amorphous InGaZnO4 with a low mass density of 5.24 g cm⁻³, Ga atom (neighbours O at 1.78, 1.86, 1.88 and 1.93 Å; nearest metal Zn at 2.75 Å), sample 8, generated by quenching, no defect introduced
functional: r²SCAN ΔSCF
remark: not checked against measurements; a learned potential made the glass
core-level Ga 2p binding-energy shift (relative to its element's mean in the defect-free film): -0.09 eV

amorphous multicomponent oxide with In, Ga and Zn cations in a mole ratio of 1:3:2, Ga atom (neighbours O at 1.86, 1.89, 1.95 and 2.11 Å; H at 1.70 Å; nearest metal Zn at 2.87 Å; 1.7 Å from the defect) at an O vacancy holding one H (charge -1; as H on metal; the missing O was bonded to 3 Ga and 1 Zn; nearest metals Ga at 2.0 Å, Ga at 2.2 Å, Ga at 2.4 Å, Zn at 2.4 Å and Ga at 3.0 Å)
functional: r²SCAN ΔSCF
remark: not checked against measurements; a learned potential made the glass; it may ionize in a larger cell; metals trap two of the electrons, and in HSE06 such forms are almost never as stable as charge +1; includes a lasting rearrangement of the glass; without the cell's charged background, about 0.2 eV higher per unit of positive charge
core-level Ga 2p binding-energy shift (relative to its element's mean in the defect-free film): -0.09 eV

amorphous Ga2O3, Ga atom (with a share of the trapped electrons; neighbours O at 1.94, 1.96, 2.00 and 2.28 Å; nearest metal Ga at 2.54 Å; 1.53 Å from the defect) at an O vacancy (charge 0; the missing O was bonded to 3 Ga; nearest metals Ga at 1.5 Å, Ga at 1.7 Å, Ga at 2.0 Å, Ga at 2.8 Å and Ga at 3.1 Å)
functional: HSE06 ΔSCF on r²SCAN geometries
remark: not checked against measurements; a learned potential made the glass
core-level Ga 2p binding-energy shift (relative to its element's mean in the defect-free film): -0.43 eV

a-InGaO (In:Ga = 1:1), Ga atom (with a share of the trapped electrons; neighbours O at 1.86, 1.87 and 1.94 Å; nearest metal In at 2.53 Å; 2.6 Å from the defect) at interstitial H (charge -1; as a hydroxyl; nearest metals Ga at 2.6 Å, In at 2.6 Å, In at 2.6 Å, In at 2.7 Å and In at 3.2 Å)
functional: HSE06 ΔSCF on r²SCAN geometries
remark: not checked against measurements; a learned potential made the glass; it may ionize in a larger cell; metals trap two of the electrons, and in HSE06 such forms are almost never as stable as charge +1; without the cell's charged background, about 0.2 eV higher per unit of positive charge
core-level Ga 2p binding-energy shift (relative to its element's mean in the defect-free film): -0.74 eV

a-GaZnO (Ga:Zn = 5:1), Ga atom (with a share of the trapped electrons; neighbours O at 1.94, 1.96, 1.96 and 1.98 Å; nearest metal Ga at 2.58 Å; 1.76 Å from the defect) at an O vacancy (charge 0; the missing O was bonded to 2 Ga and 1 Zn; nearest metals Ga at 1.6 Å, Ga at 1.8 Å, Zn at 2.5 Å, Ga at 3.0 Å and Ga at 3.3 Å)
functional: r²SCAN ΔSCF
remark: not checked against measurements; a learned potential made the glass
core-level Ga 2p binding-energy shift (relative to its element's mean in the defect-free film): -0.32 eV